Simulation summary

Q: What does PBE0-D4//rev-vdW-DF2 give for the sublimation 1/2 Al2(C12H26N2O2)2(Me)2(s) → AlC13H29N2O2(g) (C12H26N2O2 has SMILES CN(C)CCN(CC(C)(C)[O-])CC(C)(C)[O-]) (molecular solid crystallizing in P21/c, primitive cell containing 2 formula units) (remark: the same calculation in rev-vdW-DF2 missed its lab check on differences between like compounds)?
A: The sublimation energy excluding zero-point and thermal contributions is 167.0 kJ mol⁻¹ and the sublimation enthalpy at 298 K, estimated as the static lattice energy magnitude minus 2RT is 162.0 kJ mol⁻¹.

Task: estimate the r2SCAN-D4//rev-vdW-DF2 result for solid Sn(C9H18NO)(hmds) (C9H18NO has SMILES CC(C)(C)N=C([O-])C(C)(C)C) (molecular solid crystallizing in P21/c, primitive cell containing 4 formula units) (remark: the same calculation in rev-vdW-DF2 missed its lab check on differences between like compounds).
Answer: sublimation energy excluding zero-point and thermal contributions 106.6 kJ mol⁻¹, sublimation enthalpy at 298 K, estimated as the static lattice energy magnitude minus 2RT 101.7 kJ mol⁻¹ and D4 London dispersion contribution to the sublimation energy (no vibrations) 78.1 kJ mol⁻¹

Q: What does r2SCAN-D4//rev-vdW-DF2 give for solid V(NMe2)4 (molecular solid crystallizing in P-1, primitive cell containing 4 formula units) (remark: the same calculation in rev-vdW-DF2 missed its lab check on differences between like compounds)?
A: The sublimation energy excluding zero-point and thermal contributions is 81.4 kJ mol⁻¹, the enthalpy of sublimation at 298 K is 77.3 kJ mol⁻¹ and the D4 London dispersion contribution to the sublimation energy (no vibrations) is 53.2 kJ mol⁻¹.

Q: What does rev-vdW-DF2 give for solid Al(thf)Cl3 (molecular crystal, space group P21, hypothetical packing copied from the Ga analogue) (remark: this method missed its lab check on differences between like compounds; this functional's sublimation energies depend on the pseudopotentials)?
A: The sublimation energy excluding zero-point and thermal contributions is 105.0 kJ mol⁻¹, the enthalpy of sublimation at 298 K is 100.4 kJ mol⁻¹, the energy required to separate the crystal into isolated molecules frozen at their crystal geometry is 114.4 kJ mol⁻¹ and the energy change upon gas-phase geometry optimization of a molecule extracted from the crystal is -9.4 kJ mol⁻¹.

Q: What does PBE0-D4//rev-vdW-DF2 give for crystalline Ga(C6H15N)Cl3 (C6H15N SMILES: CCN(CC)CC) (molecular crystal, space group Pna21, 4 formula units per primitive cell, hypothetical packing copied from the Al analogue, an ordered model of a disordered crystal) (remark: the same calculation in rev-vdW-DF2 missed its lab check on differences between like compounds)?
A: The sublimation energy excluding zero-point and thermal contributions is 104.9 kJ mol⁻¹, the sublimation enthalpy at 298 K, estimated as the static lattice energy magnitude minus 2RT is 99.9 kJ mol⁻¹ and the D4 London dispersion contribution to the sublimation energy (no vibrations) is 87.9 kJ mol⁻¹.

Q: What does rev-vdW-DF2 give for solid Ga(C3H9As)Br3 (C3H9As has SMILES C[As](C)C) (molecular solid crystallizing in P21/m, primitive cell containing 2 formula units) (remark: this method missed its lab check on differences between like compounds; this functional's sublimation energies depend on the pseudopotentials)?
A: The sublimation energy excluding zero-point and thermal contributions is 114.8 kJ mol⁻¹, the enthalpy of sublimation at 298 K is 110.5 kJ mol⁻¹, the energy required to separate the crystal into isolated molecules frozen at their crystal geometry is 130.0 kJ mol⁻¹ and the energy change upon gas-phase geometry optimization of a molecule extracted from the crystal is -15.2 kJ mol⁻¹.

Q: What does r2SCAN-D4//rev-vdW-DF2 give for solid Si2I6 (molecular crystal, space group R-3, 1 formula unit per primitive cell) (remark: the same calculation in rev-vdW-DF2 missed its lab check on differences between like compounds)?
A: The sublimation energy excluding zero-point and thermal contributions is 89.3 kJ mol⁻¹, the enthalpy of sublimation at 298 K is 84.4 kJ mol⁻¹ and the D4 London dispersion contribution to the sublimation energy (no vibrations) is 61.0 kJ mol⁻¹.

Q: What does r2SCAN-D4//rev-vdW-DF2 give for solid Os(C7H10)(C6H6) (C7H10 has SMILES CC1=CCCC=C1) (molecular crystal, space group P212121, 4 formula units per primitive cell, hypothetical packing copied from the Ru analogue) (remark: the same calculation in rev-vdW-DF2 missed its lab check on differences between like compounds)?
A: The sublimation energy excluding zero-point and thermal contributions is 93.3 kJ mol⁻¹, the sublimation enthalpy at 298 K, estimated as the static lattice energy magnitude minus 2RT is 88.3 kJ mol⁻¹ and the D4 London dispersion contribution to the sublimation energy (no vibrations) is 61.3 kJ mol⁻¹.

Q: What does PBE0-D4//rev-vdW-DF2 give for the transfer of AlCl3 from the crystal to the gas phase (layered crystal, C2/m, 2 formula units in the primitive cell) (remark: the same calculation in rev-vdW-DF2 missed its lab check on differences between like compounds)?
A: The sublimation energy excluding zero-point and thermal contributions is 136.3 kJ mol⁻¹, the enthalpy of sublimation at 298 K is 132.1 kJ mol⁻¹ and the D4 London dispersion contribution to the sublimation energy (no vibrations) is 69.6 kJ mol⁻¹.

Task: estimate the PBE0-D4//rev-vdW-DF2 result for solid W(C7H7O2)(allyl)(CO)2 (C7H7O2 has SMILES COC([O-])=C1C=CC=C1) (hypothetical molecular crystal, C2/c, primitive cell containing 4 f.u., structure prototype: the Mo analog) (remark: the same calculation in rev-vdW-DF2 missed its lab check on differences between like compounds).
Answer: sublimation energy excluding zero-point and thermal contributions 114.3 kJ mol⁻¹, sublimation enthalpy at 298 K, estimated as the static lattice energy magnitude minus 2RT 109.4 kJ mol⁻¹ and D4 London dispersion contribution to the sublimation energy (no vibrations) 102.3 kJ mol⁻¹

Task: estimate the rev-vdW-DF2 result for solid Al(C4H11N)(Me)Cl2 (C4H11N has SMILES CC(C)(C)N) (molecular crystal, P212121, Z = 4 (primitive cell)) (remark: this method missed its lab check on differences between like compounds; this functional's sublimation energies depend on the pseudopotentials).
Answer: sublimation energy excluding zero-point and thermal contributions 115.4 kJ mol⁻¹, enthalpy of sublimation at 298 K 110.4 kJ mol⁻¹, energy required to separate the crystal into isolated molecules frozen at their crystal geometry 125.7 kJ mol⁻¹ and energy change upon gas-phase geometry optimization of a molecule extracted from the crystal -10.3 kJ mol⁻¹

Q: What does r2SCAN+rVV10//rev-vdW-DF2 give for solid In(C9H19N2)2Cl (C9H19N2 has SMILES CCC(=NC(C)C)[N-]C(C)C) (molecular crystal, space group C2/c, 2 formula units per primitive cell, hypothetical packing copied from the Al analogue) (remark: the same calculation in rev-vdW-DF2 missed its lab check on differences between like compounds)?
A: The sublimation energy excluding zero-point and thermal contributions is 136.3 kJ mol⁻¹ and the sublimation enthalpy at 298 K, estimated as the static lattice energy magnitude minus 2RT is 131.3 kJ mol⁻¹.

Task: estimate the r2SCAN-D4//rev-vdW-DF2 result for the sublimation 1/2 Al2(C4H7O2)2(Et)4(s) → AlC8H17O2(g) (C4H7O2 has SMILES CC(=O)C(C)[O-]) (molecular crystal, P-1, Z = 2 (primitive cell), ordered model of the disordered structure) (remark: the same calculation in rev-vdW-DF2 missed its lab check on differences between like compounds).
Answer: sublimation energy excluding zero-point and thermal contributions 141.6 kJ mol⁻¹ and sublimation enthalpy at 298 K, estimated as the static lattice energy magnitude minus 2RT 136.6 kJ mol⁻¹

Q: What does r2SCAN-D4//rev-vdW-DF2 give for solid Ta(C7H7)(C5H4Me) (C7H7 has SMILES C1=CC=C[CH-]C=C1) (molecular solid crystallizing in P21/c, primitive cell containing 4 formula units) (remark: the same calculation in rev-vdW-DF2 missed its lab check on differences between like compounds)?
A: The sublimation energy excluding zero-point and thermal contributions is 93.4 kJ mol⁻¹, the sublimation enthalpy at 298 K, estimated as the static lattice energy magnitude minus 2RT is 88.4 kJ mol⁻¹ and the D4 London dispersion contribution to the sublimation energy (no vibrations) is 55.1 kJ mol⁻¹.

Q: What does r2SCAN+rVV10//rev-vdW-DF2 give for the sublimation Zn4(C5H9O)4(Et)4(s) → Zn4(C5H9O)4(Et)4(g) (C5H9O has SMILES [O-]C1CCCC1) (molecular crystal, P21, Z = 2 (primitive cell)) (remark: the same calculation in rev-vdW-DF2 missed its lab check on differences between like compounds)?
A: The sublimation energy excluding zero-point and thermal contributions is 191.4 kJ mol⁻¹ and the sublimation enthalpy at 298 K, estimated as the static lattice energy magnitude minus 2RT is 186.4 kJ mol⁻¹.

Q: What does r2SCAN-D4//rev-vdW-DF2 give for the sublimation 1/3 Ga3(NMe2)3H6(s) → GaC2H8N(g) (molecular solid crystallizing in P21/c, primitive cell containing 4 formula units) (remark: the same calculation in rev-vdW-DF2 missed its lab check on differences between like compounds)?
A: The sublimation energy excluding zero-point and thermal contributions is 135.5 kJ mol⁻¹ and the enthalpy of sublimation at 298 K is 129.0 kJ mol⁻¹.